Calculated properties

Formula, System, Method, Remark, Result
isolated neutral Li–Au diatomic system, "lowest state found, referenced to the free atoms", scalar-relativistic r2SCAN, not checked against measurements, V(r = 0.125 Å) 9760.6 eV; V(r = 0.15 Å) 6928.3 eV; V(r = 0.2 Å) 3831.4 eV; V(r = 0.25 Å) 2349.8 eV; V(r = 0.3 Å) 1548.1 eV; V(r = 0.35 Å) 1061.5 eV
isolated neutral H–Hg diatomic system, "lowest state found, referenced to the free atoms", scalar-relativistic CCSD(T), not checked against measurements, V(r = 0.3 Å) 537.9 eV; V(r = 0.35 Å) 372.2 eV; V(r = 0.4 Å) 264.2 eV; V(r = 0.45 Å) 190.7 eV; V(r = 0.5 Å) 139.7 eV; V(r = 0.6 Å) 77.78 eV
isolated neutral Mn–Pt diatomic system, "lowest state found, referenced to the free atoms", scalar-relativistic ωB97M-V, "not checked against measurements; lacks spin-orbit coupling, which matters here", V(r = 1.6 Å) 7.090 eV; V(r = 1.8 Å) 0.972 eV; V(r = 2 Å) -1.452 eV
isolated neutral Fe–Xe diatomic system, "lowest state found, referenced to the free atoms", scalar-relativistic Hartree-Fock, not checked against measurements, V(r = 1.3 Å) 53.43 eV; V(r = 1.4 Å) 37.56 eV; V(r = 1.5 Å) 26.79 eV; V(r = 1.6 Å) 19.14 eV; V(r = 1.8 Å) 10.30 eV; V(r = 2 Å) 6.097 eV
isolated neutral Kr–Ba diatomic system, "lowest state found, referenced to the free atoms", scalar-relativistic Hartree-Fock, not checked against measurements, V(r = 2.4 Å) 3.529 eV; V(r = 2.6 Å) 1.993 eV; V(r = 2.8 Å) 1.178 eV; V(r = 3 Å) 0.747 eV; V(r = 3.25 Å) 0.474 eV; V(r = 3.5 Å) 0.331 eV
isolated neutral Ni–Mo diatomic system, "lowest state found, referenced to the free atoms", scalar-relativistic PBE0, not checked against measurements, V(r = 2 Å) -0.446 eV; V(r = 2.2 Å) -1.168 eV
isolated neutral Nb–Tl diatomic system, "lowest state found, referenced to the free atoms", scalar-relativistic MP2, "not checked against measurements; lacks spin-orbit coupling, which matters here", V(r = 1.8 Å) 10.73 eV; V(r = 2 Å) 3.697 eV; V(r = 2.2 Å) 0.332 eV; V(r = 2.4 Å) -1.106 eV; V(r = 2.6 Å) -1.589 eV
isolated neutral Ti–Zr diatomic system, "lowest state found, referenced to the free atoms", scalar-relativistic ωB97M-V, not checked against measurements, V(r = 0.6 Å) 865.8 eV; V(r = 0.7 Å) 517.9 eV; V(r = 0.8 Å) 308.6 eV; V(r = 0.9 Å) 186.0 eV; V(r = 1 Å) 116.6 eV; V(r = 1.1 Å) 72.43 eV